First-principles data

- Sc-Pd-Pt-Au compound ScPdPtAu [I-4m2]: r2SCAN elastic constant (C11) 224 GPa, elastic constant (C12) 131 GPa, elastic constant (C13) 144 GPa, elastic constant (C33) 234 GPa, elastic constant (C44) 86.8 GPa, elastic constant (C66) 84.9 GPa
- C<sub>6</sub>H<sub>9</sub>ClN<sub>2</sub>O<sub>6</sub>S [P2<sub>1</sub>]: r2SCAN+rVV10 elastic constant (C44) 11.8 GPa, elastic constant (C55) 8.0 GPa, elastic constant (C66) 12.6 GPa, elastic constant (C15) -4.3 GPa, elastic constant (C25) 0.7 GPa, elastic constant (C35) -4.4 GPa
- Rb<sub>3</sub>Sr<sub>2</sub>NpSe<sub>6</sub> (rubidium strontium neptunium selenide) [C2/m]: r2SCAN+rVV10 elastic constant (C46) 8.1 GPa
- LaCuZn11 [C2/m]: r2SCAN elastic constant (C11) 144 GPa, elastic constant (C12) 60.1 GPa, elastic constant (C13) 59.2 GPa, elastic constant (C22) 164 GPa, elastic constant (C23) 59.5 GPa, elastic constant (C33) 159 GPa